Simulation summary

Substitutional magnesium on the silicon site in beta-Si3N4 (charge state -2) was studied in r2SCAN (remark: such values missed their lab check; the frozen core may make Si's shifts 10 to 20% too large), where its initial-state Si 2p BE shift vs. the perfect crystal (avg. of 2 atoms, 2.9 Å from defect center) equals -1.47 eV, its initial-state Si 2p BE shift vs. the perfect crystal (avg. of 3 atoms, 3.0 Å from defect center) equals -1.41 eV and its initial-state Si 2p BE shift vs. the perfect crystal (avg. of 3 atoms, 3.1 Å from defect center) equals -1.43 eV.
the oxidation of the In–Sb bond in the InSb cluster model In(OH)2(H2O)-SbH2 by Br2 in aqueous solution (3 further explicit waters, etchant at 1 mol/L) was studied in ωB97M-V/C-PCM//B3LYP-D4 (remark: this method missed its lab check; includes the metal's uptake of water; the metal may hold too few waters), where its relative Gibbs energy of the pre-reactive complex (25 °C, separated reactants as zero) equals 27.6 kJ mol⁻¹ and its product-complex free energy at 25 °C, referenced to the free reactants equals -284.1 kJ mol⁻¹.